Computed values

Within r2SCAN, InGaZnO4 (R3m) with Ge on 4% of the Ga sites (4.9×10²⁰ cm⁻³) (crystal with Ga and Zn in separate layers, periodic array of neutral dopants, at the undoped r2SCAN lattice, no spin-orbit coupling) (remark: the same calculation in HSE06 missed its lab check) is found to have a calculated change in the band gap (undoped host with as many electrons in jellium) of -0.001 eV, a rise of the absorption edge (undoped host with as many electrons in jellium) of 0.795 eV, an optical effective mass (undoped host with as many electrons in jellium) of 0.354 m_e and a unscreened plasma energy (undoped host with as many electrons in jellium) of 1.38 eV.
Dissolved Mn in orthorhombic dimolybdenum carbide (Mo<sub>2</sub>C) (space group Pbcn, no. 60) (rich limits set by the pure elements or spontaneous vacancies, ignoring other compounds) was studied in RPBE on r2SCAN geometries (remark: the same calculation in r2SCAN missed its lab check; this route is in doubt), where its equilibrium activation energy of diffusion by Mo vacancies, from its most stable site (Mo-rich) equals 4.86 eV and its equilibrium activation energy of diffusion by Mo vacancies, from its most stable site (C-rich) equals 4.59 eV.
Within r2SCAN+rVV10, cerium-doped wurtzite ZnO (2.08% of the cation sites) with 2.08% compensating cation vacancies (stress-free, one quasi-random Zn46CeO48 cell) (remark: this method missed its lab check) is found to have an optical permittivity perpendicular to c of 4.44 and an optical permittivity along c of 4.52.
CHOH adsorbed on the Hf/N termination of HfN(100) was studied in rev-vdW-DF2 (remark: this method missed its lab check), where its formation energy (against CH4(g), H2O(g) and H2(g)) equals 1.89 eV.
The Sc<sub>Hf</sub>–W<sub>Hf</sub> pair in monoclinic hafnia (charge -1, spin 1, about C1 symmetry, nucleus: Hf with 7 O at 2.04 to 2.24 Å, 3.41 Å from the atom with the most spin) was studied in HSE06 (remark: hardly checked against measurements for such a metal; the isotropic part lacks core polarization), where its principal ¹⁷⁷Hf hyperfine value (smallest in size) equals 5.20 MHz, its principal ¹⁷⁷Hf hyperfine value (middle in size) equals 5.51 MHz and its principal ¹⁷⁷Hf hyperfine value (largest in size) equals 5.95 MHz.
Within r2SCAN, a solute Mg atom at the [1-10] symmetric tilt CSL boundary Σ19(331) in FCC Cu (substituting for Cu 0.9 Å from the boundary plane, one solute atom per 1.11 nm²) (remark: this method missed its lab check) is found to have a segregation energy from a substitutional site in bulk Cu (negative if bound) of -0.03 eV.
Within ωB97M-V//ωB97X-D3(BJ), the gas-phase dissociation MoCl4(NMe2)⁺ → MoCl4 + NMe2⁺ (rearranged) (remark: not checked against measurements; the ion is at best metastable) is found to have a dissociation energy at 0 K of -1.14 eV.
hydrogen interstitial (H_i) in amorphous In-Sn oxide with In:Sn = 5:1 (155-atom sample no. 3, Fermi level at the conduction band minimum, against ½H2) was studied in DD-PBE0 (remark: a learned potential made the glass; not checked against measurements; includes a lasting rearrangement of the glass), where its formation energy at the most stable site (charge -1, as a hydroxyl beside two trapped electrons) equals -0.30 eV.
a single Ti atom adsorbed at the B step edge (triangular microfacet) of Pt(111) was studied in r2SCAN+rVV10 (remark: this method missed its lab check on barriers; the adatom is metastable, as it's lower once it enters or rearranges the surface; the slab's magnetism may be an artefact), where its hopping barrier on the upper terrace equals 0.221 eV, its hopping barrier along the step's foot equals 0.419 eV, its barrier for descending the step by a hop, from its upper edge equals 0.823 eV, its Ehrlich-Schwoebel barrier by a hop (descent saddle less terrace saddle) equals 0.745 eV, its barrier for descending the step by exchange, from its upper edge equals 0.056 eV and its Ehrlich-Schwoebel barrier by exchange (descent saddle less terrace saddle) equals -0.022 eV.
Within binary-encounter-Bethe (BEB) theory on G0W0 levels//ωB97X-D3(BJ), gaseous Ta(SH)5 (name: pentakis(sulfanyl)tantalum) (remark: not checked against measurements) is found to have a total electron-impact ionization cross section at 70 eV of 26.4 Å², a total electron-impact ionization cross section at 100 eV of 24.6 Å², a total electron-impact ionization cross section at 200 eV of 18.4 Å², a total electron-impact ionization cross section at 500 eV of 10.3 Å² and a total electron-impact ionization cross section at 1000 eV of 6.10 Å².
the aqueous cleavage of the Si-H bond of Si(OSiH3)(SiH3)2-H (a cluster model of silicon's native oxide) by water (helped by NH3) (3 further explicit waters, etchant at 1 mol/L, associative path) was studied in ωB97M-V/C-PCM//B3LYP-D4 (remark: this method missed its lab check), where its Gibbs energy of the reactant complex relative to the separated reactants (25 °C) equals 38.3 kJ/mol, its Gibbs energy of the first transition state relative to the separated reactants (Si-O forms and H transfer, 25 °C) equals 51.5 kJ/mol, its Gibbs energy of the intermediate relative to the separated reactants (adduct, 25 °C) equals 44.2 kJ/mol, its Gibbs energy of the second transition state relative to the separated reactants (Si-H breaks and H transfer, 25 °C) equals 72.8 kJ/mol and its Gibbs energy of the product complex relative to the separated reactants (25 °C) equals -52.5 kJ/mol.
Within transition-state theory on rev-vdW-DF2//r2SCAN+rVV10, the reaction F* + H* → HF(g) (recombinative desorption) at facing atoms of two dimer rows (Ge-F and Ge-H) on otherwise H-terminated Si(001)-(2×1) (2.36 nm² cell) (remark: r2SCAN+rVV10 missed its lab check on barriers; a state with two lone dangling bonds may have a lower, spin-polarized form) is found to have a log10 of the rate constant of crossing the barrier in s⁻¹ (400 °C) of 0.3, a log10 of the rate constant of crossing the barrier in s⁻¹ (600 °C) of 3.3, a log10 of the rate constant of crossing the barrier in s⁻¹ (800 °C) of 5.2 and a log10 of the rate constant of crossing the barrier in s⁻¹ (1000 °C) of 6.5.